DFT results

LDA predicts that Hf$_{0.25}$Zr$_{0.75}$O$_{2}$:Ba (6.25 cat%) in the monoclinic P21/c phase with compensating V_O on 3.12% of sites (relaxed lattice parameters and positions (zero stress), one Zr$_{23}$Hf$_{7}$Ba$_{2}$O$_{62}$ SQS, no configurational averaging) has a mean static k value at fixed strain of 19.4, a minimum principal value of the static relative permittivity tensor at fixed strain of 16.0, a middle eigenvalue of the static dielectric tensor at fixed strain of 20.8 and a largest eigenvalue of the static dielectric tensor at fixed strain of 21.4.
ωB97M-V/SMD//B3LYP-D4 with no outer waters gives [WOF$_{3}$(H$_{2}$O)$_{2}$] in aqueous solution (spin-1/2, in a distorted octahedral environment) a lowest W–F WBI of 0.59, a largest WBI among the W–F bonds of 0.62, a Wiberg index of the tungsten–oxo bond of 1.87, a lowest W–O(H2O) WBI of 0.21 and a largest W–water Wiberg bond order of 0.37.
scalar-relativistic ωB97M-V gives an isolated pair of neutral Ne and As atoms (lowest electronic state found, classical scattering by the repulsive part of the potential, by centre-of-mass energy) (remark: not checked against measurements) an elastic momentum-transfer cross section Q$_{m}$ at 100 eV of 2.74 Å², an elastic momentum-transfer cross section Q$_{m}$ at 300 eV of 1.65 Å², an elastic momentum-transfer cross section Q$_{m}$ at 1000 eV of 0.788 Å² and an elastic momentum-transfer cross section Q$_{m}$ at 3000 eV of 0.357 Å².
RPBE on rescaled rev-vdW-DF2 geometries predicts that Ti in place of one Ir atom 0.8 Å below the Si-terminated IrSi(011) surface (axes b < a < c) (remark: the same calculation in rev-vdW-DF2 missed its lab check on pure metals) has a substitution energy of Ti for Ir relative to bulk Ti and bulk Ir of 0.17 eV and an E$_{seg}$ (vs. equivalent site 3.5 Å deep, negative when this site is preferred) of 0.20 eV.
r²SCAN ΔSCF on HSE06 geometries gives an O atom (bonded to 2 Si at 1.63 to 1.64 Å with an angle of 131°; 3.5 Å from the defect's centre; 1.7 Å into the Si from the interface) at a Si dangling bond (backed by three Si, a model of the Pb1 centre) (charge -1; 0.7 Å into the Si from the interface) in a stack of SiO$_{2}$-covered Si(001) (model #3) (remark: atoms' shifts narrowly missed their lab check; one small model of the interface; includes this model's interface dipole) an O 1s binding energy shift relative to the average inside the defect-free amorphous SiO$_{2}$ of -2.28 eV.
B2GP-PLYP-D3(BJ)//ωB97X-D3(BJ) predicts that the gas-phase dissociative electron attachment e⁻ + CCl2BrI → CCl2I + Br⁻ (remark: not checked against measurements) has an E$_{th}$ (thermochemical, 0 K) of -1.04 eV.
B2GP-PLYP-D3(BJ)//ωB97X-D3(BJ) predicts that the HCHO⁺ + CF$_{3}$ + 2e⁻ fragmentation channel of gas-phase OCH$_{2}$CF$_{3}$ under electron impact (parent molecule: 2,2,2-trifluoroethoxyl radical) (remark: not checked against measurements) has an E$_{th}$ (thermochemical, 0 K) of 11.56 eV.
rev-vdW-DF2//r²SCAN+rVV10 predicts that the reaction [C4H8O]H* + MoO2Cl2 → [C4H8O]MoO2Cl* + HCl at a full inhibitor layer of butanal (bound by butanal + H* → C4H9O*; 3.0 per nm²) on hydroxylated m-ZrO$_{2}$($\bar{1}$11) with 4.5 bridging OH/nm² (in-plane cell area 1.33 nm²) (remark: not checked against measurements) has a transition-state energy referenced to the reactants at infinite separation of -0.81 eV, a barrier height measured from the adsorbed state of 0.26 eV, a final-state energy with products adsorbed, relative to reactants at infinite separation of -1.40 eV and a ΔE$_{rxn}$ (separated reactants → separated products) of -1.07 eV.
RPBE//r²SCAN+rVV10 predicts that the etch step *RuO + *O → RuO2(g) (the Ru is an adatom, and takes O from the terrace) on Ru(0001) bearing 4.0 terrace O per nm² (1.01 nm² slab cell) (remark: not checked against measurements) has a reaction energy with the adsorbed products as the final state of 0.18 eV.
HSE06 gives a stack of amorphous Al2O3 on β-Ga2O3(-201) (interface 2) (remark: one small model of the interface; this method missed its lab check) a valence band offset (VBM of β-Ga2O3 less that of amorphous Al2O3) of -0.71 eV and a conduction band offset (CBM of amorphous Al2O3 less that of β-Ga2O3) of 1.96 eV.
PBEsol on rescaled r²SCAN geometries predicts that a free-standing 0.76 nm thick (100) film of Rh (space group Fm-3m) (4 atomic layers, with 6.9 H atoms/nm² adsorbed in an ordered layer on the top face, 300 K, current along [001]) (remark: not checked against measurements; functionals differ widely on its moments) has a conductance per unit width in the ballistic limit (Fermi energy shifted by -0.2 eV) of 18.7 G₀/nm, a conductance per unit width in the ballistic limit (Fermi energy shifted by -0.1 eV) of 20.3 G₀/nm, a conductance per unit width in the ballistic limit (Fermi energy shifted by +0.1 eV) of 15.6 G₀/nm and a conductance per unit width in the ballistic limit (Fermi energy shifted by +0.2 eV) of 13.2 G₀/nm.
ωB97M-V//ωB97X-D3(BJ) predicts that loss of Cl⁻ from gaseous MoO$_{2}$ClBr⁻ to give MoO$_{2}$Br (remark: not checked against measurements) has a D(0 K) of 3.36 eV.
transition-state theory on optB88-vdW//r²SCAN+rVV10 gives AsH3 adsorbed on amorphous HfO$_{2}$ surface with an OH density of 6.7 nm⁻² (in-plane cell area 1.19 nm²) (remark: not checked against measurements; one patch of a glass that a learned potential made) a k$_{B}$ T² d ln k$_{des}$/dT for molecular desorption at 250 °C of 0.42 eV, a log10 of the rate constant for non-dissociative desorption in s⁻¹ at 150 °C of 9.7, a log10 of the rate constant for non-dissociative desorption in s⁻¹ at 250 °C of 10.6, a log10 of the rate constant for non-dissociative desorption in s⁻¹ at 350 °C of 11.3 and a log10 of the rate constant for non-dissociative desorption in s⁻¹ at 450 °C of 11.7.
r2SCAN predicts that Ti segregated at the Σ9 (221)[1$\bar{1}$0] symmetric tilt grain boundary in fcc Cu (1 solute atom per 0.77 nm²) (remark: not checked against measurements) has a ΔE$_{seg}$,FS from substitutional bulk Cu, solute in as-cleaved position, negative if bound of 0.28 eV.
r²SCAN+rVV10 predicts that polar orthorhombic (Pca21) HfO2 with Zr on 25% of the cation sites, with the dopants filling adjacent cation planes in turn, normal to the polar phase's b axis (stress-free, Hf24Zr8O64 cell, single domain, axis 1 the long one and 3 along the polarization as counted from fluorite) (remark: not checked against measurements) has an e$_{33}$ of -1.47 C/m2, an e$_{31}$ of -1.58 C/m2, an e$_{32}$ of -1.54 C/m2, an e$_{15}$ of -0.23 C/m2 and an e$_{24}$ of 0.66 C/m2.
HSE06 on r²SCAN geometries predicts that an In atom (neighbours O at 2.02, 2.06, 2.09 and 2.10 Å; nearest metal In at 3.08 Å; 2.66 Å from the defect) at an O vacancy (charge +1; the missing O was bonded to 1 In and 2 Zn; nearest metals Zn at 1.9 Å, Zn at 2.0 Å, In at 2.7 Å, Ga at 3.6 Å and Zn at 3.6 Å) in a-InGaZnO$_{4}$ obtained at a quenching rate of 270 K ps⁻¹ (remark: a learned potential made the glass; this form is never the stable one in HSE06) has a spin-up minus spin-down s-electron count in the atomic PAW sphere of 0.002 electrons, a p contribution to the atom's net spin in its projector augmented-wave (PAW) sphere of 0.001 electrons and a d-orbital spin population in the atom's PAW sphere of 0.001 electrons.